The (112) surface of HfZr3O8 (I-42m) was studied in DFT-r2SCAN, where its surface energy equals 1.31 J/m^2.

The (001) face of NiCu₂Be₂ (I4/mmm) (non-spin-polarized) was studied in DFT-r2SCAN, where its surface energy equals 1.86 J/m^2.

The (101) face of ordered Mg₀.₅Hg₀.₅S (I4̄2d) was studied in DFT-r2SCAN, where its surface energy equals 0.54 J/m^2.

The (11̄0) face of Cs₂₄Sn₇Sb₂Te₂₃ (P1) was studied in DFT-r2SCAN (remark: may be polar), where its surface energy equals 0.20 J/m^2.

Within DFT-r2SCAN, the (20-23) surface of Ni2AlSi (P63/mmc) (no spin) is found to have a surface energy of 2.07 J/m^2.

Within DFT-r2SCAN, the (001) face of ThNH (P4/nmm) (remark: may be polar) is found to have a surface energy of 2.13 J/m^2.

The (111̄) face of Y₇Ga₁₆Sb (Cm) was studied in DFT-r2SCAN, where its surface energy equals 0.89 J/m^2.

The (010) face of ordered Ga₀.₅Al₁.₅Te₃ (P1) was studied in r2SCAN+rVV10, where its surface energy equals 0.42 J/m^2.

The (311) face of W₃NiGa₂C (Fd3̄m) (non-spin-polarized) was studied in DFT-PBEsol, where its surface energy equals 2.55 J/m^2.

The (001) surface of CaIn2O4 (P4122) was studied in DFT-r2SCAN (remark: may be polar), where its surface energy equals 1.63 J/m^2.

The (001) face of AlSF (P4₂/mmc) was studied in DFT-PBEsol, where its surface energy equals 0.77 J/m^2.

The (201) face of NaSr₄SiS₄ (P4̄2m) was studied in DFT-r2SCAN, where its surface energy equals 0.42 J/m^2.

The (101) face of AgCuGaBS₄ (I4̄) was studied in r2SCAN+rVV10, where its surface energy equals 0.59 J/m^2.

The (100) face of Cs₂KGdH₆ (Fm3̄m) was studied in DFT-r2SCAN, where its surface energy equals 0.29 J/m^2.

Within DFT-r2SCAN, the (101̄2) face of majindeite (Mg₂Mo₃O₈) (remark: may be polar) is found to have a surface energy of 1.51 J/m^2.

The (112̄0) face of TiFeOs₂Al₂ (P3̄m1) was studied in DFT-r2SCAN, where its surface energy equals 2.49 J/m^2.